Simulation summary

DFT (r2SCAN) predicts that Rh3Se2 (C2/c) has a R at λ = 450 nm of 59 %, a R at λ = 550 nm of 58 %, a R at λ = 633 nm of 57 % and a R at λ = 650 nm of 57 %.

DFT (r2SCAN) gives Ta2Au (I4/mmm) a R at λ = 450 nm of 59 %, a R at λ = 550 nm of 55 %, a R at λ = 633 nm of 57 % and a R at λ = 650 nm of 58 %.

DFT (r2SCAN) predicts that Ca4InSi (C2/c) has a R at λ = 450 nm of 44 %, a R at λ = 550 nm of 53 %, a R at λ = 633 nm of 60 % and a R at λ = 650 nm of 61 %.

DFT (r2SCAN) gives Mg2NiSn (P63/mmc) a R at λ = 450 nm of 62 %, a R at λ = 550 nm of 55 %, a R at λ = 633 nm of 57 % and a R at λ = 650 nm of 57 %.

DFT (r2SCAN) predicts that YPd2Zn (Pmmn) has a R at λ = 450 nm of 45 %, a R at λ = 550 nm of 46 %, a R at λ = 633 nm of 51 % and a R at λ = 650 nm of 55 %.

DFT (r2SCAN) gives inverse Heusler Mn2RhGa a R at λ = 450 nm of 46 %, a R at λ = 550 nm of 42 %, a R at λ = 633 nm of 46 % and a R at λ = 650 nm of 47 %.

DFT (r2SCAN) gives ScMnCoSi2 (I-4m2) a R at λ = 450 nm of 45 %, a R at λ = 550 nm of 47 %, a R at λ = 633 nm of 51 % and a R at λ = 650 nm of 51 %.

r²SCAN+rVV10 gives Ba2Al (I4/mmm) a R at λ = 450 nm of 45 %, a R at λ = 550 nm of 55 %, a R at λ = 633 nm of 53 % and a R at λ = 650 nm of 52 %.